Calculated properties

r²SCAN gives PtSnSi (space group No. 166) a net magnetization of 0.00 μB/atom.
r2SCAN+rVV10 gives InGaAlSb3 (space group Imm2) a net magnetization of 0.00 μB/atom.
r²SCAN predicts that MnFeGa (space group P63/mmc) has a net magnetization of 2.00 μB/atom.
r2SCAN, harmonic predicts that theta-Ni2Si has a lowest zone-centre optical mode frequency calculated with r2SCAN (negative if imaginary) of 121 cm⁻¹, a max. phonon frequency at q = 0 (r2SCAN, without NAC) of 409 cm⁻¹, an ω_min at cell-doubling q-points (r2SCAN, negative if imaginary) of -71 cm⁻¹, a r2SCAN imaginary soft-mode frequency (most negative value, 0 if none) of -71 cm⁻¹ and a r²SCAN maximum phonon frequency ω_max of 421 cm⁻¹.
r2SCAN+U gives CrW7(P2O7)8 (space group No. 2) a ΔHf of -2.35 eV atom⁻¹.
r2SCAN+rVV10 predicts that Hf3Al (space group No. 194) has a volume of 20.1 Å3/atom.
r²SCAN predicts that the (10-1) surface of Zr2CoAs (space group P21/m) has a r²SCAN ΔE_ads(H) of -0.93 eV.
r²SCAN predicts that the (10-14) dolomite-type BaSn(BO3)2 surface has a surface energy σ of 0.76 J/m2.
r²SCAN gives the (10-11) Hf2NiAl3 surface (space group No. 166) a r2SCAN-calculated energy of nondissociative adsorption of CO of -2.72 eV.
r²SCAN gives LiLa(CO3)2 (space group No. 15) a net magnetization of 0.00 μB/atom.
r²SCAN gives the (001) Pd5BiSe surface (space group No. 123) (slab: large) a r²SCAN ΔE_ads(O) of 2.224 eV.
r2SCAN+D4 predicts that CuAlP2S6 (space group No. 14) has a bulk modulus B0 of 37 GPa.
the study of a defect (r2SCAN, against HSE06's band edges) gives an Au-on-Hg substitution in ordered Hg0.2Cd0.8S (space group No. 160) a defect formation energy (DFE) with EF at the center of the band gap, under defect-favoring growth conditions of 1.15 eV.
r2SCAN+rVV10 gives CuScS2 (space group No. 156) a ρ of 4.00 g/cc, an energy relative to competing phases of -30 meV atom⁻¹ and a cohesive energy per atom of 5.13 eV atom⁻¹.
r2SCAN+U, scaled to measurement predicts that Rb2Zn3F8 (space group No. 12) has a photoluminescence (PL) emission energy of divalent manganese from r2SCAN with a Hubbard U correction of 1.99 eV.
r2SCAN+rVV10 gives the (02-21) Cs4SrSn3Se9 surface (space group No. 146) a surface energy σ of 0.43 J/m2.